Simulation summary

r2SCAN with the coupling to phonons gives ScGeH (Cmcm) an electronic heat capacity coefficient γ_el (r2SCAN functional) of 2.39 mJ/(mol K²).
r2SCAN with the coupling to phonons predicts that LaPtSi₃ (I4mm) has an electronic heat capacity coefficient γ_el (r2SCAN functional) of 4.17 mJ/(mol K²).
r2SCAN with the coupling to phonons predicts that NaLuRhH₆ (F4̄3m) has an electronic heat capacity coefficient γ_el (r2SCAN functional) of 4.44 mJ/(mol K²).
r2SCAN with the coupling to phonons gives D022 NbGa₃ an electronic heat capacity coefficient γ_el (r2SCAN functional) of 1.66 mJ/(mol K²).
r2SCAN with the coupling to phonons gives Hf₆RuSb₂ (P6̄2m) an electronic heat capacity coefficient γ_el (r2SCAN functional) of 22.82 mJ/(mol K²).
r2SCAN with the coupling to phonons predicts that CuNb₂Se₄ (P3m1) has an electronic heat capacity coefficient γ_el (r2SCAN functional) of 14.65 mJ/(mol K²).
r2SCAN with the coupling to phonons gives β-ThSi₂ an electronic heat capacity coefficient γ_el (r2SCAN functional) of 4.11 mJ/(mol K²).
r2SCAN with the coupling to phonons predicts that Tl₅Se₄ (P3̄m1) has an electronic heat capacity coefficient γ_el (r2SCAN functional) of 9.39 mJ/(mol K²).
r2SCAN with the coupling to phonons predicts that RhBe₂ (Fd3̄m) has an electronic heat capacity coefficient γ_el (r2SCAN functional) of 4.84 mJ/(mol K²).
r2SCAN with the coupling to phonons gives Y₂B₃C₂ (Cmmm) an electronic heat capacity coefficient γ_el (r2SCAN functional) of 7.61 mJ/(mol K²).
r2SCAN with the coupling to phonons predicts that Cs₂AgGeBr₄Cl₂ (I4/mmm) has an electronic heat capacity coefficient γ_el (r2SCAN functional) of 8.02 mJ/(mol K²).
r2SCAN with the coupling to phonons predicts that Zr2Cu (I4/mcm) has an electronic heat capacity coefficient γ_el (r2SCAN functional) of 25.59 mJ/(mol K²).
r2SCAN with the coupling to phonons predicts that ThPd₂Ge₂ (I4/mmm) has an electronic heat capacity coefficient γ_el (r2SCAN functional) of 7.34 mJ/(mol K²).
r2SCAN with the coupling to phonons predicts that Ti4GaAlN2 (P-6m2) has an electronic heat capacity coefficient γ_el (r2SCAN functional) of 11.08 mJ/(mol K²).
r2SCAN with the coupling to phonons gives NaIr₂Si₂ (I4/mmm) an electronic heat capacity coefficient γ_el (r2SCAN functional) of 7.53 mJ/(mol K²).
r2SCAN with the coupling to phonons predicts that Li₂AgB (P3̄m1) has an electronic heat capacity coefficient γ_el (r2SCAN functional) of 3.21 mJ/(mol K²).
r2SCAN with the coupling to phonons predicts that Zr4Ni4Pb3Bi (P-43m) has an electronic heat capacity coefficient γ_el (r2SCAN functional) of 9.23 mJ/(mol K²).
r2SCAN with the coupling to phonons predicts that Li₃B₂ (R3̄m) has an electronic heat capacity coefficient γ_el (r2SCAN functional) of 4.05 mJ/(mol K²).
r2SCAN with the coupling to phonons gives YRu₂Si₂ (I4/mmm) an electronic heat capacity coefficient γ_el (r2SCAN functional) of 6.23 mJ/(mol K²).
r2SCAN with the coupling to phonons gives Nb₄CoSi (P4/mcc) an electronic heat capacity coefficient γ_el (r2SCAN functional) of 23.09 mJ/(mol K²).
r2SCAN with the coupling to phonons gives NaRh₃B₂ (P6/mmm) an electronic heat capacity coefficient γ_el (r2SCAN functional) of 4.87 mJ/(mol K²).
r2SCAN with the coupling to phonons gives OsRhAs2 (P21/m) an electronic heat capacity coefficient γ_el (r2SCAN functional) of 4.17 mJ/(mol K²).
r2SCAN with the coupling to phonons predicts that ZrCuSi2 (P4/nmm) has an electronic heat capacity coefficient γ_el (r2SCAN functional) of 4.59 mJ/(mol K²).
r2SCAN with the coupling to phonons predicts that Ti2TcB2 (P4/mbm) has an electronic heat capacity coefficient γ_el (r2SCAN functional) of 3.05 mJ/(mol K²).